crystal  symmetry  system  theory  density of states within about 0.4 eV of the Fermi level [states/eV per atom]  net spin moment of the cell [μB]  largest spin moment on one atom [μB]  largest orbital moment on one atom, in size [μB]
PdNiGe  P4/nmm  Fe substituting for Ni, 25% Fe  PBEsol+SOC  0.516  1.315  1.460  0.038